First-principles data

| crystal | symmetry | functional | Mo–O nearest-neighbor distance [Å] | Ge–O nearest-neighbor distance [Å] | Ac–O nearest-neighbor distance [Å] |
|---|---|---|---|---|---|
| Ac2GeMoO8 | I-4 | DFT-r2SCAN | 1.77 | 1.78 | 2.59 |